formula, space group, theory, result
Ca2Co2RhIr2B4, Fmmm, r2SCAN meta-GGA, Ir NQCC (absolute value) 762 MHz; highest ν_NQR(Ir) 390 MHz
LaAuGe3, I4mm, r2SCAN meta-GGA, Au NQCC (absolute value) 102 MHz; highest ν_NQR(Au) 51.1 MHz
SrIr2Sn2, I4/mmm, r2SCAN meta-GGA, Ir NQCC (absolute value) 18.8 MHz; highest ν_NQR(Ir) 9.42 MHz
Rb2IrF6, P-3m1, r2SCAN meta-GGA, Ir NQCC (absolute value) 869 MHz; highest ν_NQR(Ir) 435 MHz
CaIrGaAl3, Pmma, r2SCAN meta-GGA, Ir NQCC (absolute value) 135 MHz; highest ν_NQR(Ir) 70.9 MHz
Mg2HgCdSe4, I-42m, r²SCAN+rVV10, Hg NQCC (absolute value) 17.5 MHz; highest ν_NQR(Hg) 8.75 MHz
Pd3Au3Zn2, P-62m, r2SCAN meta-GGA, Au NQCC (absolute value) 90.2 MHz; highest ν_NQR(Au) 45.1 MHz
LaIrGe, I4_1md, r2SCAN meta-GGA, Ir NQCC (absolute value) 595 MHz; highest ν_NQR(Ir) 331 MHz